## hexagonal UPt<sub>3</sub> (P6<sub>3</sub>/mmc)
r2SCAN meta-GGA results
principal EFG component V<sub>zz</sub> at the Pt site: 22.2 ×10²¹ V/m²
quadrupole asymmetry parameter for platinum: 0.21